With rev-vdW-DF2, we obtain for a 2D sheet of monoclinic Sn2PtS6 (C2/m, No. 12) (1L nanosheet) a hole mass (harmonic mean over directions) of 0.543 m_e.
Calculations on a neutral Si-site vacancy (next to 4 Si, 2 Ta, 1 Ti and 1 V) in monoclinic TiTa2VSi8 (C2, No. 5) (36-atom supercell, elemental reference states) with WC (remark: doubtful: it includes the strain energy of another functional's geometry) yield a formation energy of 0.45 eV.
With r2SCAN+SOC, we obtain for In2Al3Sb5 (I-4m2) (remark: doubtful: it includes the strain energy of another functional's geometry) a formation energy of -0.25 eV per atom.
Calculations on a 2D sheet of trigonal ordered NiSe0.5S1.5 (P-3m1, No. 164) (1L nanosheet) with HSE06+D3(BJ) yield an ionization energy of 5.80 eV.
Calculations on tetragonal Sr4MnRe3Si4 (I-42m, No. 121) with r²SCAN (remark: not the ground state) yield a density of states within about 0.4 eV of the Fermi level of 0.552 states/eV per atom, a spin polarisation near the Fermi level of 4.77 %, a largest spin moment on one atom of 3.652 μB and an energy of mixing from SrMnSi and SrReSi in the P4/nmm structure of -52.78 meV/atom.
With HSE, we obtain for a Be dopant on a Ga site in tetragonal Ga2S2Te (I41md, No. 109) (site fraction 1/16) a computed widest gap near the Fermi level of 2.363 eV, a computed gap between filled and empty levels of 0.558 eV, a net spin moment of the cell of 1 μB and a largest spin moment on one atom of 0.444 μB.
Calculations on Cl substituting for S (site 1 of 7) in Nb2Mo2S7Se (P3m1) (1 in 21) with PET-OMAD-S (machine-learned potential) (remark: doubtful: it includes the strain energy of another functional's geometry) yield a substitution energy of -0.78 eV.
With r²SCAN, we obtain for a Ge dopant on an Al site (next to 10 Al and 2 Ni) in orthorhombic NiAl3 (Pmmm, No. 47) (site fraction 1/24) a lattice constant a of 2.759 Å, a lattice constant b of 3.584 Å, a lattice constant c of 5.586 Å, a mean distance from the doped site to its 12 nearest neighbours of 2.766 Å and a change in volume per atom of 0.300 %.